Calculated properties

HSE06 on r2SCAN geometries run on amorphous Ga-Zn oxide (Ga:Zn = 1:1), Ga atom (neighbours O at 1.82, 1.83, 1.84 and 1.88 Å; nearest metal Zn at 2.99 Å; 4.72 Å from the defect) at an O vacancy (charge +1; the missing O was bonded to 3 Ga; nearest metals Ga at 1.8 Å, Ga at 2.0 Å, Ga at 2.1 Å, Zn at 3.3 Å and Zn at 3.6 Å) (remark: not checked against measurements; a learned potential made the glass; this method's Ga and In couplings were 30 to 70% too small in two measured radicals; the isotropic part lacks core polarization; this form is never the stable one in HSE06) finished: ⁶⁹Ga Fermi-contact hyperfine constant = 61.6 MHz, ⁶⁹Ga hyperfine tensor principal component with the smallest absolute value = 59.0 MHz, intermediate-magnitude principal component of the gallium-69 hyperfine interaction = 59.2 MHz, gallium-69 principal hyperfine parameter A of largest magnitude = 66.5 MHz
HSE06 on r2SCAN geometries run on amorphous-phase Ga₂O₃, Ga atom (neighbours O at 1.87, 1.87 and 1.87 Å; H at 1.64 Å; nearest metal Ga at 3.09 Å; 1.64 Å from the defect) at an O vacancy holding one H (charge 0; as H on metal; the missing O was bonded to 3 Ga; nearest metals Ga at 1.8 Å, Ga at 2.2 Å, Ga at 2.2 Å, Ga at 3.0 Å and Ga at 3.2 Å) (remark: not checked against measurements; a learned potential made the glass; this method's Ga and In couplings were 30 to 70% too small in two measured radicals; the isotropic part lacks core polarization; this form is never the stable one in HSE06) finished: ⁶⁹Ga Fermi-contact hyperfine constant = 1232 MHz, ⁶⁹Ga hyperfine tensor principal component with the smallest absolute value = 1198 MHz, intermediate-magnitude principal component of the gallium-69 hyperfine interaction = 1199 MHz, gallium-69 principal hyperfine parameter A of largest magnitude = 1298 MHz
r2SCAN run on amorphous-phase InGaZnO₄, Ga atom (neighbours O at 1.83, 1.85, 1.90 and 1.90 Å; nearest metal Zn at 3.01 Å; 4.36 Å from the defect) at an O vacancy (charge +1; the missing O was bonded to 2 In, 1 Ga and 1 Zn; nearest metals In at 2.0 Å, Zn at 2.2 Å, Ga at 2.3 Å, In at 2.8 Å and Zn at 3.2 Å) (remark: not checked against measurements; a learned potential made the glass; it may ionize in a larger cell; this method's Ga and In couplings were 30 to 70% too small in two measured radicals; the isotropic part lacks core polarization; this form is never the stable one in HSE06) finished: ⁶⁹Ga Fermi-contact hyperfine constant = 142 MHz, ⁶⁹Ga hyperfine tensor principal component with the smallest absolute value = 138 MHz, intermediate-magnitude principal component of the gallium-69 hyperfine interaction = 138 MHz, gallium-69 principal hyperfine parameter A of largest magnitude = 150 MHz
LAK on r2SCAN geometries run on amorphous Ga-Zn-O with Ga:Zn = 5:1, Ga atom (neighbours O at 1.86, 1.86, 1.88 and 1.89 Å; nearest metal Ga at 2.94 Å; 4.07 Å from the defect) at an O vacancy holding two H (charge +1; as one H on metal and a hydroxyl; the missing O was bonded to 3 Ga; nearest metals Ga at 1.8 Å, Ga at 1.9 Å, Ga at 2.3 Å, Zn at 2.8 Å and Ga at 3.0 Å) (remark: not checked against measurements; a learned potential made the glass; the isotropic part lacks core polarization; this form is never the stable one in HSE06) finished: ⁶⁹Ga Fermi-contact hyperfine constant = 35.9 MHz, ⁶⁹Ga hyperfine tensor principal component with the smallest absolute value = 34.7 MHz, intermediate-magnitude principal component of the gallium-69 hyperfine interaction = 34.9 MHz, gallium-69 principal hyperfine parameter A of largest magnitude = 38.1 MHz
r2SCAN run on amorphous In-Ga oxide (In:Ga = 1:5), Ga atom (neighbours O at 1.81, 1.88, 1.90 and 1.91 Å; H at 2.17 Å; nearest metal Ga at 2.90 Å; 2.17 Å from the defect) at interstitial H (charge 0; as H on metal; nearest metals Ga at 2.1 Å, Ga at 2.2 Å, Ga at 2.9 Å, Ga at 2.9 Å and In at 3.1 Å) (remark: a learned potential made the glass; the structure isn't a minimum in HSE06; this method's Ga and In couplings were 30 to 70% too small in two measured radicals; the isotropic part lacks core polarization; this form is never the stable one in HSE06) finished: ⁶⁹Ga Fermi-contact hyperfine constant = -86.8 MHz, ⁶⁹Ga hyperfine tensor principal component with the smallest absolute value = -79.2 MHz, intermediate-magnitude principal component of the gallium-69 hyperfine interaction = -89.5 MHz, gallium-69 principal hyperfine parameter A of largest magnitude = -91.8 MHz
HSE06 on r2SCAN geometries run on amorphous mixed oxide of indium, gallium and zinc in the atomic proportions 1:3:2, Ga atom (neighbours O at 1.80, 1.87 and 1.90 Å; H at 1.64 Å; nearest metal Ga at 2.98 Å; 1.64 Å from the defect) at an O vacancy holding one H (charge 0; as H on metal; the missing O was bonded to 3 Ga; nearest metals Ga at 1.8 Å, Ga at 1.8 Å, Ga at 2.0 Å, Ga at 3.5 Å and Zn at 3.5 Å) (remark: not checked against measurements; a learned potential made the glass; it may ionize in a larger cell; this method's Ga and In couplings were 30 to 70% too small in two measured radicals; the isotropic part lacks core polarization; this form is never the stable one in HSE06) finished: ⁶⁹Ga Fermi-contact hyperfine constant = 850 MHz, ⁶⁹Ga hyperfine tensor principal component with the smallest absolute value = 812 MHz, intermediate-magnitude principal component of the gallium-69 hyperfine interaction = 814 MHz, gallium-69 principal hyperfine parameter A of largest magnitude = 922 MHz
r2SCAN run on amorphous Ga-Zn-O with Ga:Zn = 2:1, Ga atom (neighbours O at 1.82, 1.84 and 1.86 Å; nearest metal Ga at 2.91 Å; 1.68 Å from the defect) with the most spin in its sphere at an O vacancy (charge +1; the missing O was bonded to 2 Ga and 1 Zn; nearest metals Ga at 1.7 Å, Ga at 1.8 Å, Zn at 2.2 Å, Zn at 3.0 Å and Ga at 3.0 Å) (remark: not checked against measurements; a learned potential made the glass; this method's Ga and In couplings were 30 to 70% too small in two measured radicals; the isotropic part lacks core polarization; this form is never the stable one in HSE06) finished: ⁶⁹Ga Fermi-contact hyperfine constant = 1479 MHz, ⁶⁹Ga hyperfine tensor principal component with the smallest absolute value = 1415 MHz, intermediate-magnitude principal component of the gallium-69 hyperfine interaction = 1417 MHz, gallium-69 principal hyperfine parameter A of largest magnitude = 1607 MHz
r2SCAN run on amorphous mixed oxide of indium, gallium and zinc in the atomic proportions 1:1:2, Ga atom (neighbours O at 1.83, 1.85, 1.86 and 1.94 Å; nearest metal Zn at 2.87 Å; 4.58 Å from the defect) at an O vacancy (charge +1; the missing O was bonded to 1 In, 1 Ga and 2 Zn; nearest metals Zn at 1.8 Å, Ga at 1.9 Å, In at 2.2 Å, Zn at 2.4 Å and In at 3.4 Å) (remark: not checked against measurements; a learned potential made the glass; it may ionize in a larger cell; this method's Ga and In couplings were 30 to 70% too small in two measured radicals; the isotropic part lacks core polarization; this form is never the stable one in HSE06) finished: ⁶⁹Ga Fermi-contact hyperfine constant = 117 MHz, ⁶⁹Ga hyperfine tensor principal component with the smallest absolute value = 114 MHz, intermediate-magnitude principal component of the gallium-69 hyperfine interaction = 114 MHz, gallium-69 principal hyperfine parameter A of largest magnitude = 122 MHz